formula; symmetry; functional; theoretical E_gap [eV]
Rb2GdYSe4; P-3m1; HSE06; 2.79